DFT results

compound, space group, theory, formation energy per S atom by the RPA [eV]
InAl3S6, P3_1, derived from the RPA on formation and cohesion (on r2SCAN's orbitals), -1.96